First-principles data

(0001)-oriented beta-Si₃N₄ with surface concentrations of 6.0 NH₂/nm2 and 6.0 NH/nm2, reaction N-H* + Al(OiPr)3 → N-Al(OiPr)2* + iPrOH (first ligand exchange), 1.50 nm² cell
functional: transition-state theory on RPBE//r2SCAN+rVV10
remark: r2SCAN+rVV10 missed its lab check on barriers
log10 of the rate constant of crossing the barrier in s⁻¹ (from the adsorbed state, 100 °C): -1.3
log10 of the rate constant of crossing the barrier in s⁻¹ (from the adsorbed state, 200 °C): 1.8
log10 of the rate constant of crossing the barrier in s⁻¹ (from the adsorbed state, 300 °C): 3.7
log10 of the rate constant of crossing the barrier in s⁻¹ (from the adsorbed state, 400 °C): 5.2

theta-Al₂O₃, nickel in an interstitial position, in the lowest form on its migration path
functional: PBEsol
remark: not checked against measurements
relaxation volume (charge 0): 12.0 Å³

a bilayer of H-WSTe (S-W-Te from the bottom) in AbA AbA stacking, sites lettered from the bottom, anions in capitals
functional: HSE06-D3(BJ) on r2SCAN+rVV10 geometries
remark: not checked against measurements
electrostatic potential step (vacuum above minus below): 2918.8 mV

In-Ga-Zn oxide (amorphous, 5:1:3 metal atomic ratio), O atom (bonded to 4 In; 3.70 Å from the defect) at interstitial H (charge +1; as a hydroxyl; nearest metals Ga at 2.5 Å, In at 2.6 Å, In at 2.6 Å, In at 2.9 Å and In at 3.1 Å)
functional: LAK on r2SCAN geometries
remark: such values missed their lab check; a learned potential made the glass
quadrupole coupling C_Q of ¹⁷O: 1.49 MHz

ZnO (zinc oxide), defect pair of a missing zinc atom and a nitrogen-on-oxygen substitution, net spin 1 μB at charge 0 and 2 μB at charge -1, in a metastable form at charge 0
functional: DD-r2SCAN
remark: one charge is never the lowest (negative U); may be a broken-symmetry spin state; such values missed their lab check
emission width at 0 K (electron capture at charge 0): 0.46 eV

N₂H₄* → NH₂NH* + H* on Mo(110) precovered with 1.1 C₆H₆/nm², 1.75 nm² cell
functional: rev-vdW-DF2
N-H distance in the transition state (breaking bond): 1.30 Å
magnitude of the transition state's imaginary frequency (rigid slab): 1201 cm-1
net Bader charge on the adsorbate in the transition state: -0.33 e
zero-point correction to the forward barrier: -0.17 eV

HfO₂/SiO₂ on Si(001), model 2, Si atom (bonded to 1 F at 1.59 Å, 1 O at 1.63 Å and 2 Si at 2.32 to 2.33 Å; bonded to the added F; 0.6 Å into the Si from the Si/SiO2 interface at the channel's lower face) at a Si dangling bond (backed by two Si and one O) with added F (charge 0; at the Si/SiO2 interface at the channel's lower face) in a stack
functional: HSE06
remark: one small model of the interface
intrinsic-atomic-orbital (IAO) charge of Si (ground state): 1.16 e

hydrogen-terminated germanium (100)-(2×1) with one hydrogen atom at each end of every dimer, band of the symmetric C-H stretch of CH3 bonded to C (one mode per cell) at the reacting site after the step Ge-H* + Hf(NEtMe)4 → Ge-NEtMe* + HfH(NEtMe)3, 1.3 nm² cell
functional: PBEsol
remark: the product may have lower forms
mean length of the stretching bonds: 1.103 Å

amorphous indium gallium oxide with an atomic In:Ga ratio of 1:2, In atom (neighbours O at 2.09, 2.10, 2.13, 2.30 and 2.38 Å; H at 1.81 Å; nearest metal Ga at 3.00 Å; 1.81 Å from the defect) at interstitial H (charge -1; as H on metal; nearest metals In at 1.8 Å, Ga at 1.9 Å, Ga at 2.6 Å, In at 2.7 Å and Ga at 3.2 Å)
functional: HSE06 ΔSCF on r2SCAN geometries
remark: not checked against measurements; a learned potential made the glass; usually not the lowest form at this charge; without the cell's charged background, about 0.2 eV higher per unit of positive charge
core-level In 3d binding-energy shift (relative to its element's mean in the defect-free film): -0.23 eV

hydroxylated (1̄11)-oriented monoclinic ZrO₂ surface with 4.5 × 10¹⁴ bridging OH/cm², band of the antisymmetric Hf-O stretch of O bonded to Hf and Zr (mixed with the Zr-O stretch of O bonded to Hf and Zr; antisymmetric Zr-O stretch of O bonded to Hf and three Zr; 2 modes per cell) at the reacting site after the step O-H* + O-HfCl3* → (O)2HfCl2* + HCl (earlier: HfCl4 binds at O-H and loses Cl as HCl), 1.3 nm² cell
functional: PBEsol
remark: the product may have lower forms
mean length of the stretching bonds: 1.986 Å

monoclinic HfO₂, selenium-on-oxygen substitution, charge -1, spin 1/2, on the O site with 3 Hf at a mean 2.08 Å, about C1 symmetry, nucleus: Hf with 7 O at 2.05 to 2.27 Å, 5.53 Å from the atom with the most spin
functional: DD-PBE0 on HSE06 geometries
net spin on the atom (in its Voronoi cell): 0.006 electrons

clean Cu₂O(111) surface, N atom (in C8H21N2Si; bonded to 2 C and Si) of reacted SiH2(NEt2)2 (split into C8H21N2Si (on Cu and O) and H (on Cu)), coverage 0.81 per nm²
functional: HSE06 ΔSCF on r2SCAN+rVV10 geometries
remark: not checked against measurements; another termination may be more stable; the surface is metastable, as it has a lower form; includes a rearrangement of the slab; other products may be lower
core-level N 1s binding-energy shift (relative to N bonded to 2 C and Si in gaseous SiH2(NEt2)2): 0.43 eV

gaseous AsMe2(NHtBu), name: (tert-butylamino)dimethylarsine
functional: binary-encounter-Bethe (BEB) theory on G0W0 levels//ωB97X-D3(BJ)
remark: not checked against measurements
total electron-impact ionization cross section at 70 eV: 25.3 Å²
total electron-impact ionization cross section at 100 eV: 24.3 Å²
total electron-impact ionization cross section at 200 eV: 18.9 Å²
total electron-impact ionization cross section at 500 eV: 10.9 Å²
total electron-impact ionization cross section at 1000 eV: 6.54 Å²

As on Ga's site near the interface of Al2O3 on cation-terminated In0.5Ga0.5As(001), 9.3 Å into the In0.5Ga0.5As from interface 2, the lower cation-terminated (001) face of In0.5Ga0.5As against Al2O3, at a site bonded to 4 As
functional: HSE06
remark: one site in one model; shallow levels aren't counted
stable charge with the Fermi level at the VBM of In0.5Ga0.5As: 2 e
stable charge with the Fermi level at the CBM of In0.5Ga0.5As: 0.00 e

HfO₂:Sc,W (12.5 and 6.25 cat%, respectively) in the monoclinic P21/c phase, stress-free, one quasi-random Hf26Sc4W2O64 cell
functional: LDA
mean static permittivity (at fixed strain): 18.6
lowest principal static permittivity (at fixed strain): 15.0
middle principal static permittivity (at fixed strain): 19.2
highest principal static permittivity (at fixed strain): 21.4

bare Pt(111), ordered monolayer of the phosphonic acid C10H6F17O3P (R-PO(OH)2 → RPO3* + H2, R = 1H,1H,2H,2H-perfluorodecyl), 3.75 molecules per nm², 1 per cell
functional: rev-vdW-DF2
remark: this kind of calculation missed its lab check
monolayer thickness (from the uncoated surface's top atom to the molecules', not counting H): 15.4 Å

In-Ga-Zn oxide (amorphous, 1:3:2 metal atomic ratio), O atom (bonded to 1 In, 1 Ga and 2 Zn; 3.26 Å from the defect) at an O vacancy (charge 0; the missing O was bonded to 2 Ga and 2 Zn; nearest metals Zn at 1.5 Å, Ga at 1.5 Å, Zn at 2.3 Å, Ga at 2.3 Å and Ga at 3.5 Å)
functional: LAK on r2SCAN geometries
remark: such values missed their lab check; a learned potential made the glass
quadrupole coupling C_Q of ¹⁷O: -2.55 MHz

monoclinic Ga₂O₃, selenium-on-oxygen substitution, on the O site with 3 Ga neighbours at a mean 1.91 Å, net spin 1 μB at charge +3 and 0 μB at charge +2
functional: r²SCAN
remark: one charge is never the lowest (negative U); from an extrapolated curve; such values missed their lab check
relaxation energy (charge +3, from the geometry of charge +2): 0.86 eV
Huang Rhys factor (charge +3, from the geometry of charge +2): 31

fluorine-assisted abstraction HCOOH* + F* → HCOO* + HF* on Rh(111) precovered with 9.9 F per nm², 1.01 nm² cell
functional: harmonic transition-state theory on rev-vdW-DF2
remark: this method missed its lab check on clean surfaces' barriers; an adsorbed state may be short-lived; only an estimate, as no saddle converged
log10 of the backward rate constant in s⁻¹ (300 °C, per site at unit coverages): 2.0

wurtzite GaN (P63mc), Be on Ga's site next to F on N's site, charge -1
functional: r²SCAN
Bader charge of Ga (one atom 3.1 Å from the defect's centre): 1.61 e
Bader charge of Ga (mean over 2 atoms 3.5 Å from the defect's centre): 1.61 e
Bader charge of Ga (mean over 2 atoms 3.6 Å from the defect's centre): 1.60 e
Bader charge of N (mean over 2 atoms 3.8 Å from the defect's centre): -1.61 e
Bader charge of N (mean over 2 atoms 4.6 Å from the defect's centre): -1.62 e

amorphous form of InGaZnO₄, O atom (neighbours Ga at 1.80 Å (which has 3 O), Ga at 1.86 Å (5 O), Zn at 2.00 Å (4 O); 3.19 Å from the defect) at an O vacancy holding one H (charge 0; as H on metal; the missing O was bonded to 2 Ga and 1 Zn; nearest metals Ga at 1.7 Å, Ga at 1.8 Å, Zn at 2.0 Å, Zn at 3.8 Å and In at 3.8 Å)
functional: r²SCAN
remark: not checked against measurements; a learned potential made the glass; it may ionize in a larger cell; this form is never the stable one in HSE06
isotropic ¹⁷O hyperfine coupling: -60.6 MHz
principal ¹⁷O hyperfine value (smallest in size): -45.7 MHz
principal ¹⁷O hyperfine value (middle in size): -45.9 MHz
principal ¹⁷O hyperfine value (largest in size): -90.2 MHz

fourth intermediate in the aqueous cleavage of the Si-N bond of Si(SiH3)2(NH2)-NHSiH3 (a cluster model of silicon-rich nitride) by water (helped by H3PO4), 3 further explicit waters, etchant at 1 mol/L, associative path; at this point: adduct
functional: ωB97M-V/SMD//B3LYP-D4
Si-N Wiberg bond order (bond to the leaving group): 0.44
intrinsic atomic orbital charge on the central Si: 1.06 e
intrinsic atomic orbital charge on the leaving N: -0.93 e

α-quartz GeO₂, sulfur-on-oxygen substitution, net spin 0 μB at charge +2 and 1 μB at charge +1, in a metastable form at charge +2
functional: DD-r2SCAN
remark: the same atoms are lower as another defect
mass-weighted displacement ΔQ between the charge states (+2/+1): 9.92 amu^½ Å
largest displacement of an atom between the charge states (+2/+1): 1.16 Å

bilayer of H-MoSeTe (Se-Mo-Te from the bottom) on H-MoSeTe (Te-Mo-Se from the bottom) midway between AbA BcB and AbA CaC stacking, sites lettered from the bottom, anions in capitals
functional: LDA
remark: not checked against measurements
energy relative to AbA BcB stacking: 24.76 meV per unit cell
interlayer spacing between the facing atomic planes: 3.084 Å

bare rutile SnO2(110), recoil ejection of O from the surface, kick 25° from the outward normal at a random open azimuth to the O atom, which has 2 O-Sn bonds to the surface and is outermost, 1.29 nm² cell at 0 K
functional: r2SCAN+rVV10 on r2SCAN geometries
remark: not checked against measurements; not converged with the k-mesh
frozen-atom removal energy (to take neutral O far away with every atom frozen): 5.60 eV

reaction Ti(N(CH3)2)2Cl2* → Ti(N(CH3)2)2Cl* + Cl* on Si-terminated C54-TiSi2(111) precovered with 8.8 Si per nm², 1.36 nm² cell
functional: rev-vdW-DF2
remark: DFT didn't follow the whole path
Ti-Cl distance in the transition state (breaking bond): 2.55 Å
magnitude of the transition state's imaginary frequency (rigid slab): 20 cm-1
net Bader charge on the adsorbate in the transition state: -0.11 e
zero-point correction to the forward barrier: -0.06 eV

the reaction SiH4* → SiH3* + H* on Ir(211) precovered with 1.6 hfac per nm², 1.82 nm² cell, hfac: hexafluoroacetylacetonate
functional: harmonic transition-state theory on r2SCAN+rVV10//rev-vdW-DF2
remark: the same calculation in rev-vdW-DF2 missed its lab check on clean surfaces' barriers; it may split as it lands; the saddle is mainly another motion than the bond's breaking; may be too fast, as any rise to the separated fragments isn't counted; a reactant or product has no intact minimum
log10 of the forward rate constant in s⁻¹ (200 °C): 10.4
log10 of the forward rate constant in s⁻¹ (300 °C): 10.5
log10 of the forward rate constant in s⁻¹ (400 °C): 10.6

bare Ta(110), F atom (in F4W; bonded to W) of reacted WF6 (split into F4W (on Ta) and 2 × F (on Ta)), coverage 0.81 per nm²
functional: RPBE ΔSCF on r2SCAN+rVV10 geometries
remark: its lab check passed, but had no case like this; other products may be lower
core-level F 1s binding energy (from the Fermi level, calibrated to one measured line): 684.41 eV

MoN (molybdenum nitride) (Pnma, No. 62), bound F–vacancy pair, with the vacancy on the Mo site,, F next to 2 Mo and 3 N, host N displaced off the lattice sites, including the vacancy's formation, F taken from F2 gas, removed Mo referred to the pure element
functional: PBEsol on rescaled r2SCAN geometries
remark: not checked against measurements; the defect's cell may have distorted, which slightly raises its energy
solution energy (without zero-point energy): 1.18 eV
solution energy (with zero-point energy from r2SCAN): 1.22 eV

amorphous In-Ga-Zn oxide (In:Ga:Zn = 4:2:3), O atom (bonded to 2 In and 1 Ga; 4.00 Å from the defect) at an O vacancy holding one H (charge -1; as H on metal; the missing O was bonded to 1 In, 1 Ga and 2 Zn; nearest metals Zn at 1.6 Å, Ga at 1.7 Å, Zn at 2.0 Å, In at 2.6 Å and Zn at 3.2 Å)
functional: HSE06 on r2SCAN geometries
remark: such values missed their lab check; a learned potential made the glass; it may ionize in a larger cell; metals trap two of the electrons, and in HSE06 such forms are almost never as stable as charge +1
quadrupole coupling C_Q of ¹⁷O: 5.07 MHz

amorphous In-Zn oxide (In:Zn = 1:1), In atom (with a share of the trapped electrons; neighbours O at 2.14, 2.14, 2.22 and 2.52 Å; nearest metal Zn at 2.61 Å; 2.33 Å from the defect) at an O vacancy holding one H (charge -1; as H on metal; the missing O was bonded to 3 In; nearest metals In at 2.1 Å, In at 2.2 Å, In at 2.3 Å, Zn at 3.1 Å and Zn at 3.2 Å)
functional: LAK on r2SCAN geometries
remark: such values missed their lab check, which had only other elements; a learned potential made the glass; it may ionize in a larger cell; metals trap two of the electrons, and in HSE06 such forms are almost never as stable as charge +1
quadrupole coupling C_Q of ¹¹⁵In: -322 MHz
field-gradient asymmetry η: 0.62

zinc-blende SiC, defect pair of carbon on the silicon site and an aluminum-on-silicon substitution, 3C polytype, charge 0, spin 1/2, about Cs symmetry, nucleus: C with 3 Si at 1.85 to 1.87 Å and 1 Al at 1.95 Å, 3.27 Å from the atom with the most spin, mean of 2 alike
functional: r2SCAN on HSE06 geometries
net spin on the atom (in its Voronoi cell): 0.053 electrons